Crystal, Space group, Functional, Volume [Å³/atom]
Al2FHMgN2O, #164, r²SCAN+rVV10, 10.3